First-principles data

SrCu2Cd(CN)6 in P1
functional: r²SCAN
formation energy: 0.07 eV per atom